Calculated properties

Li3O (R-3)
functional: r2SCAN meta-GGA
formation enthalpy: -1.39 eV per atom

tetragonal BaSn2O5 (I-4m2)
functional: r2SCAN meta-GGA
formation enthalpy: -2.19 eV per atom

trigonal WSeF2 (P31m)
functional: r2SCAN+U+rVV10
formation enthalpy: -1.71 eV per atom

LaAg3SnO5 (P-1)
functional: r2SCAN+rVV10
formation enthalpy: -1.51 eV per atom